First-principles data

r2SCAN+rVV10 gives Mg+Si co-substituted rocksalt Al₀.₆₇Sc₀.₃₃N (cation-site fractions: 4.17% Mg, 4.17% Si) (unstressed, disorder represented by a single Al₂₈Sc₁₆Si₂Mg₂N₄₈ quasirandom cell) an ECN of Si of 5.7, an average bond distance of Si to its bonded neighbors of 1.965 angstrom, an ECN of N of 5.7 and an average bond distance of N to its bonded neighbors of 2.090 angstrom.
r2SCAN+rVV10 predicts that orthorhombic antipolar Hf₀.₅Zr₀.₅O₂ (space group No. 61, Pbca) containing silicon on 6.25% and cerium on 6.25% of its cation sites (unstressed, disorder represented by a single Hf₁₄Zr₁₄Si₂Ce₂O₆₄ quasirandom cell) has an ECN of Si of 4.3, an average bond distance of Si to its bonded neighbors of 1.720 angstrom, an ECN of Hf of 6.7, an average bond distance of Hf to its bonded neighbors of 2.132 angstrom, an ECN of Zr of 6.7 and an average bond distance of Zr to its bonded neighbors of 2.145 angstrom.